- Ba4IrAg (C2/c): DFT (r2SCAN) mean Bader charge on barium atoms 0.91 e, mean Bader charge on iridium atoms -2.11 e, mean Bader charge on silver atoms -1.55 e